First-principles data

Compound, Space group, Functional, Remark, Formation energy [eV per atom], experimental value
CdFe2O4, Imma, HSE06, -, -1.5, CdFe2O4 (Fd-3m): formation enthalpy = -1065 kJ/mol (298 K)
Mg4CdHgS6, P1, HSE06, -, -1.2, -
HfZrSiP, P-6m2, TM, -, -1.0, -
In8N2AsP3Sb2, C2, LDA, doubtful: it includes the strain energy of another functional's geometry, -0.1, -
InAl2BSb4, P-4m2, r²SCAN, -, 0.0, -
CrPt5, Cmmm, r²SCAN, doubtful: it includes the strain energy of another functional's geometry, -0.2, -
Ba3SSe2, Immm, rev-vdW-DF2, doubtful: it includes the strain energy of another functional's geometry, -2.2, -
Hf3Pd, Pm-3n, AM05, doubtful: it includes the strain energy of another functional's geometry, -0.3, -
Ta2GaC, R-3m, PET-MAD-S 1.6 (machine-learned potential), -, -0.5, -
LaZnGa, P6_3mc, PET-MAD-S 1.6 (machine-learned potential), -, -0.6, -
Zr2BiSb3, Fmm2, PBEsol, -, -0.5, -
sodium antimony disulfide, C2/m, r²SCAN, -, -0.8, -